Computed values

* gaseous ZnPh2, name: diphenylzinc: binary-encounter-Bethe (BEB) theory on G0W0 levels//ωB97X-D3(BJ) (remark: this method missed its lab check) maximum total electron ionization cross section σ$_{max}$ 31.2 Å²
* gaseous CBrI3, name: bromotriiodomethane: binary-encounter-Bethe (BEB) theory on G0W0 levels//ωB97X-D3(BJ) (remark: this method missed its lab check) maximum total electron ionization cross section σ$_{max}$ 22.9 Å²
* gaseous BH2(SiMe3), name: (trimethylsilyl)borane: binary-encounter-Bethe (BEB) theory on Hartree-Fock orbitals with an ωB97M-V threshold (remark: this method missed its lab check) maximum total electron ionization cross section σ$_{max}$ 14.9 Å²
* gaseous Ru(PF3)5, name: pentakis(trifluorophosphine)ruthenium: binary-encounter-Bethe (BEB) theory on G0W0 levels//ωB97X-D3(BJ) (remark: not checked against measurements) maximum total electron ionization cross section σ$_{max}$ 34.2 Å², E(σ$_{max}$) for electron-impact ionization 106 eV
* gaseous CHFClBr, name: bromochlorofluoromethane: binary-encounter-Bethe (BEB) theory on Hartree-Fock orbitals with an ωB97M-V threshold (remark: this method missed its lab check) maximum total electron ionization cross section σ$_{max}$ 9.44 Å²
* gaseous GeMe3(NSi2H6), name: (disilylamino)trimethylgermane: binary-encounter-Bethe (BEB) theory on G0W0 levels//ωB97X-D3(BJ) (remark: this method missed its lab check) maximum total electron ionization cross section σ$_{max}$ 24.0 Å²
* gaseous TaCl4(NEtMe), name: tetrachloro(ethylmethylamido)tantalum: binary-encounter-Bethe (BEB) theory on G0W0 levels//ωB97X-D3(BJ) (remark: not checked against measurements) maximum total electron ionization cross section σ$_{max}$ 29.3 Å², E(σ$_{max}$) for electron-impact ionization 70 eV
* gaseous Ru(iPrCp)2, name: bis(isopropylcyclopentadienyl)ruthenium: binary-encounter-Bethe (BEB) theory on G0W0 levels//ωB97X-D3(BJ) (remark: not checked against measurements) maximum total electron ionization cross section σ$_{max}$ 50.2 Å², E(σ$_{max}$) for electron-impact ionization 70 eV
* gaseous SiF3(SH), name: trifluoro(sulfanyl)silane: binary-encounter-Bethe (BEB) theory on Hartree-Fock orbitals with an ωB97M-V threshold (remark: this method missed its lab check) maximum total electron ionization cross section σ$_{max}$ 8.04 Å²
* gaseous Hf(MeCp)(NMe2)3, name: tris(dimethylamido)(methylcyclopentadienyl)hafnium: binary-encounter-Bethe (BEB) theory on G0W0 levels//ωB97X-D3(BJ) (remark: not checked against measurements) maximum total electron ionization cross section σ$_{max}$ 47.3 Å², E(σ$_{max}$) for electron-impact ionization 71 eV
* gaseous Ir(O2CH), name: (formato)iridium: binary-encounter-Bethe (BEB) theory on G0W0 levels//ωB97X-D3(BJ) (remark: not checked against measurements; a ground state's spin is unsure) maximum total electron ionization cross section σ$_{max}$ 13.1 Å², E(σ$_{max}$) for electron-impact ionization 78 eV
* gaseous HfF3, name: hafnium trifluoride: binary-encounter-Bethe (BEB) theory on G0W0 levels//ωB97X-D3(BJ) (remark: not checked against measurements) maximum total electron ionization cross section σ$_{max}$ 7.66 Å², E(σ$_{max}$) for electron-impact ionization 102 eV
* gaseous InMe3(py), name: trimethyl(pyridine)indium: binary-encounter-Bethe (BEB) theory on Hartree-Fock orbitals with an ωB97M-V threshold (remark: this method missed its lab check) maximum total electron ionization cross section σ$_{max}$ 25.2 Å²
* gaseous La(NH2)(NMe2)2, name: amidobis(dimethylamido)lanthanum: binary-encounter-Bethe (BEB) theory on Hartree-Fock orbitals with an ωB97M-V threshold (remark: not checked against measurements) maximum total electron ionization cross section σ$_{max}$ 24.3 Å², E(σ$_{max}$) for electron-impact ionization 74 eV
* gaseous AsH, name: arsenic monohydride: binary-encounter-Bethe (BEB) theory on Hartree-Fock orbitals with an ωB97M-V threshold (remark: this method missed its lab check) maximum total electron ionization cross section σ$_{max}$ 4.82 Å²
* gaseous S3, name: trisulfur: binary-encounter-Bethe (BEB) theory on G0W0 levels//ωB97X-D3(BJ) (remark: this method missed its lab check) maximum total electron ionization cross section σ$_{max}$ 11.4 Å²
* gaseous Zn(Me-amd), name: (N,N'-dimethylacetamidinato)zinc: binary-encounter-Bethe (BEB) theory on G0W0 levels//ωB97X-D3(BJ) (remark: this method missed its lab check) maximum total electron ionization cross section σ$_{max}$ 18.6 Å²
* gaseous GaMe3, name: trimethylgallium (TMGa): binary-encounter-Bethe (BEB) theory on G0W0 levels//ωB97X-D3(BJ) (remark: this method missed its lab check) maximum total electron ionization cross section σ$_{max}$ 13.2 Å²
* gaseous InBrI, name: bromoiodoindium: binary-encounter-Bethe (BEB) theory on Hartree-Fock orbitals with an ωB97M-V threshold (remark: this method missed its lab check) maximum total electron ionization cross section σ$_{max}$ 13.1 Å²
* gaseous Ru(EtCp)2, name: bis(ethylcyclopentadienyl)ruthenium: binary-encounter-Bethe (BEB) theory on G0W0 levels//ωB97X-D3(BJ) (remark: not checked against measurements) maximum total electron ionization cross section σ$_{max}$ 44.3 Å², E(σ$_{max}$) for electron-impact ionization 70 eV
* gaseous Mo(CO)(N2), name: carbonyl(dinitrogen)molybdenum: binary-encounter-Bethe (BEB) theory on G0W0 levels//ωB97X-D3(BJ) (remark: not checked against measurements; a ground state's spin is unsure) maximum total electron ionization cross section σ$_{max}$ 13.8 Å², E(σ$_{max}$) for electron-impact ionization 73 eV
* gaseous Mg(allyl)2, name: bis(allyl)magnesium: binary-encounter-Bethe (BEB) theory on G0W0 levels//ωB97X-D3(BJ) (remark: this method missed its lab check) maximum total electron ionization cross section σ$_{max}$ 19.7 Å²
* gaseous Ni(OH)(iPr-amd), name: (N,N'-diisopropylacetamidinato)(hydroxo)nickel: binary-encounter-Bethe (BEB) theory on G0W0 levels//ωB97X-D3(BJ) (remark: not checked against measurements) maximum total electron ionization cross section σ$_{max}$ 31.5 Å², E(σ$_{max}$) for electron-impact ionization 84 eV
* gaseous SbCl2Br, name: bromodichloroantimony: binary-encounter-Bethe (BEB) theory on Hartree-Fock orbitals with an ωB97M-V threshold (remark: this method missed its lab check) maximum total electron ionization cross section σ$_{max}$ 13.8 Å²
* gaseous SbCl3(PMe3), name: trichloro(trimethylphosphine)antimony: binary-encounter-Bethe (BEB) theory on G0W0 levels//ωB97X-D3(BJ) (remark: this method missed its lab check) maximum total electron ionization cross section σ$_{max}$ 28.9 Å²
* gaseous AlOF2, name: difluorooxoaluminium: binary-encounter-Bethe (BEB) theory on G0W0 levels//ωB97X-D3(BJ) (remark: this method missed its lab check) maximum total electron ionization cross section σ$_{max}$ 5.94 Å²
* gaseous Ti(SiH3)(NMe2)3, name: tris(dimethylamido)(silyl)titanium: binary-encounter-Bethe (BEB) theory on G0W0 levels//ωB97X-D3(BJ) (remark: not checked against measurements) maximum total electron ionization cross section σ$_{max}$ 35.6 Å², E(σ$_{max}$) for electron-impact ionization 70 eV
* gaseous ZrH2F, name: fluorodihydridozirconium: binary-encounter-Bethe (BEB) theory on G0W0 levels//ωB97X-D3(BJ) (remark: not checked against measurements) maximum total electron ionization cross section σ$_{max}$ 7.26 Å², E(σ$_{max}$) for electron-impact ionization 72 eV
* gaseous ZnCl(OH), name: chloro(hydroxo)zinc: binary-encounter-Bethe (BEB) theory on Hartree-Fock orbitals with an ωB97M-V threshold (remark: this method missed its lab check) maximum total electron ionization cross section σ$_{max}$ 7.43 Å²
* gaseous GeHI3, name: triiodogermane: binary-encounter-Bethe (BEB) theory on G0W0 levels//ωB97X-D3(BJ) (remark: this method missed its lab check) maximum total electron ionization cross section σ$_{max}$ 20.5 Å²
* gaseous InMe3(OH2), name: aquatrimethylindium: binary-encounter-Bethe (BEB) theory on Hartree-Fock orbitals with an ωB97M-V threshold (remark: this method missed its lab check) maximum total electron ionization cross section σ$_{max}$ 16.1 Å²
* gaseous CHBrI, name: bromoiodomethyl radical: binary-encounter-Bethe (BEB) theory on Hartree-Fock orbitals with an ωB97M-V threshold (remark: this method missed its lab check) maximum total electron ionization cross section σ$_{max}$ 11.3 Å²